## Al4Sr (I4/mmm)
PBEsol results
elastic stiffness constant C44: 18.27 GPa
Poisson's ratio (Voigt–Reuss–Hill average): 0.321
speed of sound (longitudinal, polycrystalline): 5.457 km s⁻¹
S-wave velocity of the polycrystalline material: 2.803 km s⁻¹
ΘD (elastic): 334.7 K